DFT results

crystal & symmetry & case & method & remark & result \\
\hline
wurtzite AlP & P63mc & - & PBE+D3(BJ) & - & hole mass (harmonic mean over directions) 0.444 m_e \\
Na3SbO4 & P-43n & +2% biaxial strain in the (111) plane & DFT-PBEsol & - & hole mass (harmonic mean over directions) 3.178 m_e; energy relative to the unstrained cell 1.059 meV/atom; mean in-plane stress, positive in tension 0.585 GPa \\
In$_2$Al$_5$PAs$_6$ & Cm & strained +1.8% in shear between [100] and [010] & DFT (r2SCAN) & - & hole mass (harmonic mean over directions) 0.265 m_e; energy relative to the unstrained cell 0.786 meV/atom; shear stress 0.583 GPa \\
ordered Sc$_{0.25}$Ga$_{0.25}$Al$_{0.5}$N & Pm & -1.6% biaxial strain parallel to (001) & mBJ & doubtful & hole mass (harmonic mean over directions) 1.351 m_e \\
Sn3GeO4 & Cm & - & DFT (LDA) & - & hole mass (harmonic mean over directions) 0.832 m_e \\
ordered InTe$_{0.25}$Se$_{0.375}$S$_{0.375}$ & Pm & (001)-plane biaxial strain: +1.5%, cell clamped out of plane & PBE+D3(BJ) & doubtful: the gap is so narrow that the bands may be inverted & hole mass (harmonic mean over directions) 0.112 m_e \\
ordered RbCl$_{0.6}$Br$_{0.4}$ & Immm & -0.5% biaxial strain parallel to (001) & DFT-PBEsol & doubtful & hole mass (harmonic mean over directions) 1.859 m_e \\
CaH$_2$O$_2$ & - & atomically thin sheet & DFT (r2SCAN) & - & hole mass (harmonic mean over directions) 1.352 m_e \\
chalcopyrite AgInS$_2$ & I$\bar{4}$2d & -2% biaxial strain parallel to (110) & DFT-PBEsol & doubtful: the gap is so narrow that the bands may be inverted & hole mass (harmonic mean over directions) 0.160 m_e \\
Sc$_5$GaN$_6$ & P$\bar{6}$m2 & - & DFT (r2SCAN) & - & hole mass (harmonic mean over directions) 0.338 m_e; shear modulus (Hill average) 73.96 GPa; Young's modulus (Hill average) 194.2 GPa; Poisson's ratio (Hill average) 0.313; longitudinal speed of sound in a polycrystal 8.208 km/s \\
GaBNAs & P$\bar{6}$m2 & - & RPBE+D3 & - & hole mass (harmonic mean over directions) 0.181 m_e \\
Ba2YTaF12 & C222 & +2% uniaxial strain along [010], other dimensions held & DFT-PBEsol & doubtful: the differences between the cells may be largely numerical noise or rounding & hole mass (harmonic mean over directions) 5.774 m_e \\
HfZrGeTiO8 & I-4 & - & mBJ & - & hole mass (harmonic mean over directions) 2.422 m_e \\
ordered Sn$_{0.5}$Ge$_{0.5}$O$_2$ & I4$_1$md & +3% biaxial strain parallel to (001) & DFT-PBEsol & - & hole mass (harmonic mean over directions) 1.449 m_e; energy relative to the unstrained cell 15.92 meV/atom; mean in-plane stress, positive in tension 7.704 GPa \\
CsGeFI$_2$ & Pm & - & optB88-vdW & doubtful & hole mass (harmonic mean over directions) 0.292 m_e \\
CdPbSSe & R3m & - & DFT-PBE & - & hole mass (harmonic mean over directions) 0.499 m_e \\